Computed values

Crystal; Space group; Case; Theory; Remark; Result
perovskite-type RbTaO3; -; -; HSE06; -; "calculated E_g^dir 3.93 eV; calculated energy gap including spin-orbit interaction 3.32 eV"
monoclinic Ba2CdBr6; #14; -; r²SCAN; -; E_f -2.05 eV per atom
cubic Gd2Ti2O7(110) slab; #227; -; r²SCAN; -; VBM depth below vacuum 5.92 eV
Co2AlSn2; P-3m1; (0001) surface, no spin; r²SCAN; -; work function 4.41 eV
tetragonal La3Ni2B2N3; #139; -; r²SCAN; -; magnetic moment per atom 0.00 μ_B/atom
cubic Ca3GaO(100) slab; #221; -; r²SCAN; -; surface energy σ 0.77 J/m²
Y2GeI2; R-3m; -; the study of doping limits (r2SCAN+rVV10, against HSE06's band edges); -; "E_C − E_F at the n-type doping limit -1.83 eV; p-type pinning level E_pin − E_VBM -0.17 eV"
cubic ordered InSb0.125As0.875; #216; -; HSE06 with spin-orbit coupling; -; offset of the smallest direct gap above the band gap from the HSE06 hybrid functional with spin-orbit interaction 0.00 eV
orthorhombic Pd3In2As; #63; -; r²SCAN; -; calculated band gap E_g 0.00 eV
hexagonal ScMgAu2Si2; #187; -; r²SCAN; -; magnetic moment per atom 0.00 μ_B/atom
orthorhombic ScFe3Si2; #59; -; r²SCAN; -; E_f -0.44 eV per atom
russellite Bi2WO6; -; point defect Co_Bi; r2SCAN, against HSE06's band edges; -; "E_C − E_D 2.33 eV; acceptor level above the VBM 1.57 eV; trap depth of the deepest defect level, relative to the nearest band edge 1.57 eV"
monoclinic La3O3Se; #12; -; r²SCAN; the magnetic order is undecided; "highest magnetic moment on any atom 0.09 μ_B; magnetization 0.08 T"
triclinic Ba7Sr8LuO2(O2)15; #1; -; r2SCAN0; the magnetic order is undecided; magnetic moment per atom 0.02 μ_B/atom
tetragonal Al4Si; #87; point defect Zn_i; r²SCAN; -; "lattice volume expansion due to a single zinc interstitial 35.0 Å^3; M_tot(host cell + one Zn atom) − M_tot(host cell) 0.00 μ_B"
hexagonal Zr2PbN; #194; -; r²SCAN; -; V/N 17.9 Å³ per atom